First-principles data

HSE06 gives a Vac_O-Vac_O pair in monoclinic ZrO2 (charge -1, spin 1/2, on the O site with 4 Zr at a mean 2.21 Å and the O site with 4 Zr at a mean 2.21 Å, about Ci symmetry, nucleus: Zr with 7 O at 2.03 to 2.29 Å, 3.93 Å from the atom with the most spin, mean of 2 alike) (remark: hardly checked against measurements for such a metal; much of the isotropic part may be the PAW potential's error; the isotropic part is numerically unsure by about 3 MHz; the orbital term is left out, and may be large; the isotropic part lacks core polarization) a smallest-magnitude principal value of the ⁹¹Zr hyperfine tensor of -2.44 MHz, a zirconium-91 principal hyperfine coupling (intermediate in magnitude) of -2.63 MHz and a ⁹¹Zr hyperfine interaction tensor eigenvalue of greatest magnitude of -3.06 MHz.